{"compound": "second transition state in the aqueous cleavage of the Si-B bond of SiF3-BH3⁻ (a cluster model of boron-doped silicon) by water", "system": "3 further explicit waters, in pure water, associative path; at this point: H transfer", "method": "ωB97M-V/SMD//B3LYP-D4", "Wiberg index of the scissile Si–B bond to the leaving group": 0.91, "central Si atomic charge (IAO) [e]": 1.72, "IAO-derived partial atomic charge on the B being displaced [e]": -0.66}